Q: What does HSE06 (partly with r²SCAN force constants) + T-matrix and Boltzmann transport give for S on O's site in wurtzite BeO [P63mc] (neutral, 1e20 defects/cm³) (remark: the same calculation in r2SCAN missed its lab check)?
A: The mean phonon-defect scattering rate at 3 THz (mass perturbation only) is 0.16 ns⁻¹, the mean phonon-defect scattering rate at 4 THz (mass perturbation only) is 0.58 ns⁻¹, the mean phonon-defect scattering rate at 6 THz (mass perturbation only) is 4.2 ns⁻¹, the mean phonon-defect scattering rate at 8 THz (mass perturbation only) is 24 ns⁻¹, the mean phonon-defect scattering rate at 12 THz (mass perturbation only) is 42 ns⁻¹ and the mean phonon-defect scattering rate at 16 THz (mass perturbation only) is 44 ns⁻¹.

Q: What does HSE06 (partly with r²SCAN force constants) + T-matrix and Boltzmann transport give for In on C's site in 3C-SiC [F-43m] (charge +2, 3 unpaired electrons, no free-carrier scattering, 1e20 defects/cm³) (remark: the same calculation in r2SCAN missed its lab check on dopants that give free carriers; leaves out scattering by the defect's spin or reorientation; from a small supercell, whose images affect the defect strongly)?
A: The mean phonon-defect scattering rate at 2 THz (mass perturbation only) is 1.1 ns⁻¹, the mean phonon-defect scattering rate at 3 THz (mass perturbation only) is 9.2 ns⁻¹, the mean phonon-defect scattering rate at 4 THz (mass perturbation only) is 67 ns⁻¹, the mean phonon-defect scattering rate at 6 THz (mass perturbation only) is 320 ns⁻¹, the mean phonon-defect scattering rate at 8 THz (mass perturbation only) is 85 ns⁻¹ and the mean phonon-defect scattering rate at 12 THz (mass perturbation only) is 71 ns⁻¹.

Q: What does r²SCAN + T-matrix and Boltzmann transport give for an Al(Zn) center in wurtzite zinc oxide (net charge +1 per defect, number density 1 x 10^20/cm^3, scattering by free charge carriers excluded) (remark: this method missed its lab check on dopants that give free carriers)?
A: The mean phonon-defect scattering rate at 1.5 THz (mass perturbation only) is 0.28 ns⁻¹, the mean phonon-defect scattering rate at 2 THz (mass perturbation only) is 0.88 ns⁻¹, the mean phonon-defect scattering rate at 3 THz (mass perturbation only) is 8.3 ns⁻¹ and the mean phonon-defect scattering rate at 4 THz (mass perturbation only) is 22 ns⁻¹.

Task: estimate the PBEsol (partly with r²SCAN force constants) + T-matrix and Boltzmann transport result for Sb on P's site in zinc-blende AlP [F-43m] (neutral, 1e20 defects/cm³) (remark: the same calculation in r2SCAN missed its lab check).
Answer: mean phonon-defect scattering rate at 1 THz (mass perturbation only) 0.59 ns⁻¹, mean phonon-defect scattering rate at 1.5 THz (mass perturbation only) 4.8 ns⁻¹, mean phonon-defect scattering rate at 2 THz (mass perturbation only) 36 ns⁻¹, mean phonon-defect scattering rate at 3 THz (mass perturbation only) 120 ns⁻¹, mean phonon-defect scattering rate at 4 THz (mass perturbation only) 47 ns⁻¹ and mean phonon-defect scattering rate at 6 THz (mass perturbation only) 39 ns⁻¹